| Crystal | Symmetry | Method | Mean electronic dielectric constant ε$_∞$ | Directionally averaged long-wavelength refractive index |
|---|---|---|---|---|
| PbCd$_4$TeSe$_4$ | Cm | r²SCAN | 6.831 | 2.614 |